DFT results

PBE gives calcium gallium aluminum antimonide (Ca3GaAl2Sb) [#44] a density of states within about 0.2 eV of the Fermi level of 0.370 states/eV per atom, a shear modulus (Hill average) of 26.94 GPa, a Young's modulus (Hill average) of 66.28 GPa, a Poisson's ratio (Hill average) of 0.230, a longitudinal speed of sound in a polycrystal of 4.892 km/s and a transverse speed of sound in a polycrystal of 2.896 km/s.